DFT results

PBE linear response, Monte Carlo gives tetragonal Cr1 I1 Se1 [P42/mmc] (transition: Curie) a T_C (linear response) of 227 K.